First-principles data

DFT-LDA predicts that a (11$\bar{2}$0)-oriented surface of WC-type VN (film 9.5 angstroms in thickness) has a density of states N(E) averaged over approximately E$_F$ ± 0.2 eV of 0.519 states/eV per atom. HSEsol predicts that monoclinic In$_3$Al$_3$As$_5$Sb [Cm] has a calculated largest gap near E$_F$ of 1.036 eV and a calculated energy separation between the highest filled and lowest empty states of 1.036 eV.